First-principles data

Formula  System  Method  Remark  Magnetic moment per dopant atom [μB]  Local magnetic moment of Si [μB]  Magnetic moment μ<sub>NN</sub> on the neighbors of Si [μB]
AlP (F-43m) with Si on 1.56% of the P sites (3.8×10²⁰ cm⁻³)  periodic array of neutral dopants, at the undoped r2SCAN lattice, site symmetry -43m, no spin-orbit coupling  TASK on r2SCAN geometries  not checked against measurements; another form is close in energy, and other methods may prefer it; its carriers are neither clearly free nor bound  1  0.15  0.07